{"formula": "Sc6SSe4Te4", "case": "2D sheet", "xc": "GGA-PBEsol", "remark": "doubtful: the gap is so narrow that the bands may be inverted", "average electron effective mass [m0]": 0.49}
{"formula": "MgCd2MnS4", "sg": "Pm", "xc": "GGA-PBEsol", "average electron effective mass [m0]": 0.15}
{"formula": "Al2InN3", "sg": "P-3m1", "xc": "LDA", "average electron effective mass [m0]": 0.35}
{"formula": "Cd2ZnSeTe2", "sg": "P3m1", "xc": "GGA-PBE", "remark": "doubtful: the gap is so narrow that the bands may be inverted", "average electron effective mass [m0]": 0.06}
{"formula": "Cd2Sc2AlGaO8", "sg": "Pm", "case": "on the lattice of Mg2Sc2AlGaO8", "xc": "GGA-PBE", "average electron effective mass [m0]": 0.45}
{"formula": "Cd3AlGaSnO8", "sg": "Cm", "case": "-1% biaxial strain in the (010) plane", "xc": "SCAN", "average electron effective mass [m0]": 0.21}
{"formula": "Cs2BaV4O12", "sg": "P4/mmm", "xc": "TPSS", "average electron effective mass [m0]": 2.60}
{"formula": "BaSrTi2O6 (BST 50/50)", "sg": "I4mm", "case": "-1.2% biaxial strain in the (001) plane", "xc": "r²SCAN", "average electron effective mass [m0]": 0.64}
{"formula": "Ag5SbS4", "sg": "Cmc21", "xc": "GGA-PBEsol", "average electron effective mass [m0]": 0.19}
{"formula": "tin hafnium oxide SnHfO4", "sg": "P-421m", "case": "+3% uniaxial strain along [110]", "xc": "GGA-PBEsol", "average electron effective mass [m0]": 0.38}
{"formula": "SnSi6C7", "sg": "I-4m2", "case": "+2% biaxial strain in the (001) plane, other dimensions held", "xc": "GGA-PBE", "average electron effective mass [m0]": 0.38}
{"formula": "rhombohedral tetraaluminium tricarbide", "case": "+2.4% uniaxial strain along [1-100], other dimensions held", "xc": "GGA-PBE", "remark": "doubtful", "average electron effective mass [m0]": 0.33}